[rev-vdW-DF2//r2SCAN+rVV10] Si(001)-(2×1) with all other surface sites capped by Br, reaction Si2H6(g) → SiH3* + SiH3* (dissociative adsorption) at the two atoms of one dimer (bare Si and bare Si), lateral cell area of 2.36 nm² (remark: not checked against measurements): adsorption energy before reaction (negative if bound) = -0.57 eV, reaction energy (from the separated reactants to the product) = -2.30 eV
[scalar-relativistic LDA] an isolated pair of neutral As and Br atoms, lowest electronic state found, relative to the separate atoms (remark: not checked against measurements): interaction energy (0.25 Å apart) = 11648.3 eV, interaction energy (0.3 Å apart) = 7504.9 eV, interaction energy (0.35 Å apart) = 5010.8 eV, interaction energy (0.4 Å apart) = 3501.6 eV, interaction energy (0.45 Å apart) = 2496.7 eV, interaction energy (0.5 Å apart) = 1822.4 eV
[rev-vdW-DF2//r2SCAN+rVV10] trifluoroacetylacetone (enol) adsorbed on fluorinated monoclinic HfO2(-111), with 18.3 F per nm², intact molecule, surface coverage 0.76 nm^-2 (remark: not checked against measurements; the surface is metastable, as it has a lower form; a bond of the surface opens): adsorption energy (negative if bound) = -1.08 eV
[PBE0-D3(BJ)//ωB97X-D3(BJ)] the gas-phase ligand exchange MoOCl3 + Si2H6 → MoH(O)Cl2 + SiH3SiH2Cl (remark: not checked against measurements): activation enthalpy at 298 K (from separated reactants, doublet path) = 43.5 kJ/mol
[ωB97X-D3(BJ)] gaseous CH2FCl, name: chlorofluoromethane: zero-point energy = 0.854 eV, lowest harmonic wavenumber = 390 cm-1, highest harmonic wavenumber = 3193 cm-1
[HSE06 (relaxed in HSE06) + transition-state theory with r2SCAN prefactors] oxygen vacancy in 1:3:6 amorphous In-Ga-Zn oxide (In:Ga:Zn cation ratio), realization no. 4 of the 154-atom cell (remark: a learned potential made the glass; not checked against measurements; corrected for the glass's own relaxation): log10 of the defect's diffusivity in cm²/s (at 100 °C, Fermi level at the conduction band minimum, with trapping at charge 0) = -20.0, log10 of the defect's diffusivity in cm²/s (at 200 °C, Fermi level at the conduction band minimum, with trapping at charge 0) = -15.9, log10 of the defect's diffusivity in cm²/s (at 300 °C, Fermi level at the conduction band minimum, with trapping at charge 0) = -13.2, log10 of the defect's diffusivity in cm²/s (at 400 °C, Fermi level at the conduction band minimum, with trapping at charge 0) = -11.3
[r2SCAN+rVV10//rev-vdW-DF2] dissociation of adsorbed CH3CH2C into adsorbed CH3CHC and adsorbed H on the Ru/Si-terminated (110) surface of CsCl-type RuSi (remark: the same calculation in rev-vdW-DF2 missed its lab check): activation barrier from the adsorbed reactant = 0.32 eV
[HSE06] intralayer Ni interstitial in free-standing monolayer InSe (remark: such sites, shapes and spins missed their lab check): net spin moment (charge +1) = 1 μB, distance from the Ni atom to its nearest neighbour, Se (charge +1) = 2.50 Å, Bader charge of the Ni atom (charge +1) = 0.11 e, net spin moment (charge 0) = 0.0 μB, distance from the Ni atom to its nearest neighbour, In (charge 0) = 2.55 Å, Bader charge of the Ni atom (charge 0) = -0.38 e
[ωB97M-V//ωB97X-D3(BJ)] gas-phase reaction Al(CH3)3 + Si(OH)(OSiH3)3 → Al(OSi(OSiH3)3)(CH3)2 + CH4, second reactant: a molecular model of a lone silanol; surface modeled: silica (remark: not checked against measurements; the new group bends back onto the metal, which a surface may not allow): reaction enthalpy at 298 K = -180.0 kJ/mol, Gibbs energy of reaction at 100 °C and 1 bar = -153.8 kJ/mol, Gibbs energy of reaction at 200 °C and 1 bar = -147.4 kJ/mol, Gibbs energy of reaction at 300 °C and 1 bar = -140.9 kJ/mol, Gibbs energy of reaction at 400 °C and 1 bar = -134.4 kJ/mol
[transition-state theory on optB88-vdW//r2SCAN+rVV10] amorphous Si3N4 with 4.3 NH2 and 4.3 NH per nm², reaction N-H* + MoCl5 → N-MoCl4* + HCl at a full inhibitor layer of butylamine (bound by BuNH2 → C4H11N*; 1.7 per nm²), 1.16 nm² cell, gas at 10 Pa (remark: not checked against measurements; an unconfirmed saddle; its edge-sharing tetrahedra may be unusually reactive; one patch of a glass that a learned potential made; the slab has a lower form; with estimated vibrations): Arrhenius activation energy of the reaction from the adsorbed state (400 °C) = 0.46 eV, log10 of the rate constant of the reaction from the adsorbed state in s⁻¹ (400 °C) = 9.7, log10 of the reverse rate constant in s⁻¹ (400 °C) = 11.7, log10 of the reaction probability per collision (400 °C) = 0.0
[harmonic transition-state theory on RPBE//rev-vdW-DF2] the reaction MoO(NH3)(OH)* → MoO(NH3)* + OH* on Mo/N-terminated β-Mo2N(001): log10 of the forward rate constant in s⁻¹ (200 °C) = 1.6, log10 of the forward rate constant in s⁻¹ (300 °C) = 3.4, log10 of the forward rate constant in s⁻¹ (400 °C) = 4.8, log10 of the backward rate constant in s⁻¹ (300 °C, per site at unit coverages) = 12.4
[r2SCAN+rVV10] antiparallel bilayer of GaS on H-MoTe2 sliding from AbA BaaB to AbA CbbC stacking, stacking order: bottom → top, anions: uppercase, in-plane lattices: strained to match (remark: not checked against measurements; the shear stress is rough): peak interlayer shear stress (out of AbA BaaB stacking) = 396 MPa
[PBEsol ΔSCF on r2SCAN geometries] cubic In2O3, (V_O + F_O) complex, charge +1, atom: O with 4 In at 2.13 to 2.27 Å, 2.7 Å from the defect (remark: such values missed their lab check; less sure, as charge may have moved towards the hole): core-level O 1s binding-energy shift (relative to the perfect crystal) = 0.54 eV
[r2SCAN+rVV10 on rescaled rev-vdW-DF2 geometries] single S-for-Rh substitution 0.2 Å under the mixed Al–Rh termination of RhAl(110), sulfur relaxes away from the ideal site (remark: the same calculation in rev-vdW-DF2 missed its lab check on pure metals; metastable, as the impurity lies lower away from the site): substitution energy (S taken from gaseous H2S minus H2, Rh returned to solid Rh) = 0.35 eV, segregation energy (from the like site 4.3 Å deep, negative if this site is favored) = -3.83 eV
[B2GP-PLYP-D3(BJ)//ωB97X-D3(BJ)] the gas-phase ion-pair formation e⁻ + Ta(SiMe3)F4 → Ta(SiMe3)F3⁺ + F⁻ + e⁻ (remark: not checked against measurements): thermochemical threshold energy at 0 K = 9.34 eV
[r2SCAN+rVV10] bare Ge(100), with buckled dimers (p(2×2)), C atom (bonded to O and 2 C, and to Ge of the surface) of intact adsorbed acetylacetone (enol), coverage 0.78 per nm²: bond length C-O = 1.43 Å, shortest bond length C-C = 1.49 Å, longest bond length C-C = 1.51 Å, bond length C-Ge (to the surface) = 2.05 Å, height above the adsorbate-free surface's top heavy atom = 1.6 Å
[r2SCAN-D4//ωB97X-D3(BJ)] dissociative attachment of an electron to an isolated Zn(NH2) molecule yielding NH2⁻ and atomic Zn (remark: not checked against measurements): thermochemical threshold energy at 0 K = 0.60 eV
[PBEsol + Boltzmann transport with a constant relaxation time] LaCuGe2 (space group Cmcm, orthorhombic), DFT-r2SCAN optimised structure, c_0 < a_0 < b_0 (remark: the same calculation in r2SCAN missed its lab check on Hall coefficients for a constant mean free path; the mean Hall coefficient's sign depends on the scattering that is assumed; so anisotropic that a polycrystal's value can lie far from the mean): ordinary weak-field Hall coefficient at 295 K (negative if electron-like) (field along a) = 5.28 ×10⁻¹⁰ m³/C, ordinary weak-field Hall coefficient at 295 K (negative if electron-like) (field along b) = 1.14 ×10⁻¹⁰ m³/C, ordinary weak-field Hall coefficient at 295 K (negative if electron-like) (field along c) = -1.67 ×10⁻¹⁰ m³/C, ordinary weak-field Hall coefficient at 295 K (negative if electron-like) (averaged over directions) = 1.58 ×10⁻¹⁰ m³/C
[RPBE] H2S adsorbed on bare Pt(111), coverage 0.94 per nm², intact: shortest bond from adsorbate S to surface Pt = 2.33 Å
[LAK on r2SCAN geometries] non-crystalline InGaZnO4, In atom (bonded to 5 O; to 6 O without the defect; 2.40 Å from the defect) at an O vacancy (charge 0; the missing O was bonded to 2 In and 2 Zn; nearest metals In at 1.7 Å, Zn at 1.8 Å, In at 2.4 Å, Ga at 3.0 Å and Zn at 3.5 Å) (remark: such values missed their lab check, which had only other elements; a learned potential made the glass; includes a lasting rearrangement of the glass): quadrupole coupling C_Q of ¹¹⁵In = 188 MHz
[rev-vdW-DF2] SiC adsorbed on an aluminum-terminated γ-TiAl(110) slab: shortest bond from adsorbate C to surface Al = 2.06 Å, shortest bond from adsorbate C to surface Ti = 2.08 Å, shortest bond from adsorbate Si to surface Al = 2.54 Å, shortest bond from adsorbate Si to surface Ti = 2.66 Å, C-Si bond length within the adsorbate = 1.93 Å
[r2SCAN+rVV10 on rev-vdW-DF2 geometries] clean α-Al2O3(0001) surface, ordered monolayer of the alcohol C8H18O (R-OH → RO* + H*, R = octyl, H* on a surface anion) (remark: not checked against measurements; a small difference, which magnifies errors; at one density or more, protons moved, so the layer isn't quite the equation's product; at one density or more, a surface atom has sunk, which raises the work function, and another form may be as low): reaction energy per added molecule (on going from 2.56 to 3.41 per nm², negative if favourable) = -2.6 eV, reaction energy per added molecule (on going from 3.41 to 5.11 per nm², negative if favourable) = -2.0 eV
[r2SCAN ΔSCF on HSE06 geometries] (001)-oriented monoclinic HfO2 on amorphous SiO2, O atom (bonded to 1 Si at 1.57 Å and 1 Hf at 1.95 Å with an angle of 165°; 2.6 Å from the defect's centre; 0.7 Å into the amorphous SiO2 from the interface) at an O vacancy (charge -2; 1.8 Å into the monoclinic HfO2 from the interface) in a stack (remark: atoms' shifts narrowly missed their lab check; one small model of the interface; includes this model's interface dipole): core-level O 1s binding-energy shift (relative to the mean line inside the monoclinic HfO2 without the defect) = -0.65 eV
[RPBE//r2SCAN+rVV10] fluorinated rutile SnO2(110), with 9.3 F per nm², reaction Sn* + 4 F* + 3 HCl(g) → Sn vacancy + SnFCl3(g) + 3 HF(g) at a top Sn atom (originally bonded to 5 O and 1 F), 1.29 nm² cell (remark: r2SCAN+rVV10 missed its lab check on which materials etch; sensitive to the slab's thickness): overall reaction energy per atom removed = 1.60 eV
[r2SCAN+rVV10] amorphous SiO2 with 4.1 OH/nm², gain peak (mostly the bend of OH bonded to Si) in the infrared difference spectrum (after less before, reacting groups only, field normal to the surface, 20 cm-1 line width) of the step O-H* + O-Hf(C5H5)(NMe2)2* → (O)2Hf(C5H5)(NMe2)* + HNMe2 (earlier: HfCp(NMe2)3 binds at O-H and loses NMe2 as HNMe2), A_cell = 1.5 nm² (remark: not checked against measurements; one small patch, and a learned potential made the glass; the product may have lower forms): infrared intensity gained (per cell, as that of one line of the same height) = 51 km/mol
[r2SCAN-D4/SMD//B3LYP-D4 with no outer waters] the aqueous equilibrium [AlF4(H2O)2]⁻ + F⁻ ⇌ [AlF5(H2O)]²⁻ + H2O (remark: the same calculation in ωB97M-V/SMD missed its lab check; the method's mean absolute error on like measurements is 8.8 log units): log10 of the binding constant at 25 °C = 11.0
[PBE0-D3(BJ)/SMD//B3LYP-D4] aqueous Hf–N bond cleavage by H2O2 (O–O bond intact) in the Hf(OH)3-NHHf(OH)3 cluster model of an oxidized hafnium nitride surface, microsolvated by 3 extra waters, 1 mol/L etchant, metal binds the entering ligand first (remark: this method missed its lab check; includes the metal's uptake of water; the metal may hold too few waters; forms with a further bridge, which can be much lower, were left out): Gibbs energy of the reactant complex relative to the separated reactants (25 °C) = -141.1 kJ/mol, Gibbs energy of the first transition state relative to the separated reactants (Hf-O forms and H transfer, 25 °C) = -83.2 kJ/mol, Gibbs energy of the first intermediate relative to the separated reactants (with the bond whole and a new group other than water on the metal, 25 °C) = -148.2 kJ/mol, Gibbs energy of the second intermediate relative to the separated reactants (with the bond whole and a new group other than water on the metal, 25 °C) = -144.7 kJ/mol, Gibbs energy of the product complex relative to the separated reactants (25 °C) = -213.1 kJ/mol
[transition-state theory on RPBE with PBEsol's prefactor] lone iridium adatom at a B step on Ir(111) whose edge has ruthenium in every second site (remark: the same calculation in r2SCAN+rVV10 missed its lab check on barriers; the added element's arrangement is assumed; the prefactor is assumed, and may be tenfold off): rate per path of descending the step by exchange (25 °C) = 210 s⁻¹, rate per path of descending the step by exchange (100 °C) = 22000 s⁻¹, rate per path of descending the step by exchange (250 °C) = 4.5e+06 s⁻¹, rate per path of descending the step by exchange (400 °C) = 8.5e+07 s⁻¹
[HSE06 on r2SCAN geometries] amorphous In-Zn oxide (In:Zn = 1:3), Zn atom (bonded to 5 O; 3.77 Å from the defect) at an O vacancy (charge 0; the missing O was bonded to 2 In and 2 Zn; nearest metals Zn at 1.6 Å, Zn at 1.8 Å, In at 1.9 Å, In at 2.8 Å and Zn at 2.9 Å) (remark: such values missed their lab check; a learned potential made the glass): quadrupole coupling C_Q of ⁶⁷Zn = 15.2 MHz
[r2SCAN+rVV10//rev-vdW-DF2] an adlayer of NH2 on Co/Si-terminated CoSi2(110), 1.21 nm² cell (remark: not checked against measurements; the surface itself rearranges; at best metastable in rev-vdW-DF2; a forced packing, past saturation): mean formation energy per adsorbate (14.8 per nm², against NH3(g) and H2(g)) = -0.08 eV
[r2SCAN ΔSCF on r2SCAN+rVV10 geometries] (0001) face of wurtzite-structure ZnO after hydroxylation, carrying 5.6 OH bridges per nm², surface O atom (bonded to H and Zn, and to In of the adsorbate; donating an H bond to O; 0.5 Å above the adsorbate-free surface's top heavy atom) beside the adsorbed product of the step O-H* + InMe3 → O-InMe2* + CH4, surface concentration Γ = 0.92 nm⁻² (remark: its lab check passed, but had no case like this; the slab has an unscreened polarization field; the product may have lower forms): final-state (screening) part of the O 1s shift (relative to the substrate's own line) = 0.99 eV
[transition-state theory on r2SCAN+rVV10] clean Si(001)-2×1, with one Sn atom just under the site, reaction SiH3CH3(g) → SiH2CH3* + H* (dissociative adsorption) at the two atoms of one dimer (bare Si and bare Si), 2.36 nm² cell (remark: this method missed its lab check on barriers): log10 of the rate of crossing the barrier in s⁻¹ (from the gas at 1 Torr, per free site, 400 °C) = 3.7, log10 of the rate of crossing the barrier in s⁻¹ (from the gas at 1 Torr, per free site, 600 °C) = 3.3, log10 of the rate of crossing the barrier in s⁻¹ (from the gas at 1 Torr, per free site, 800 °C) = 3.1, log10 of the rate of crossing the barrier in s⁻¹ (from the gas at 1 Torr, per free site, 1000 °C) = 3.0, log10 of the rate constant of crossing the barrier in s⁻¹ (from the adsorbed state, 400 °C) = 10.2, log10 of the rate constant of crossing the barrier in s⁻¹ (from the adsorbed state, 600 °C) = 10.7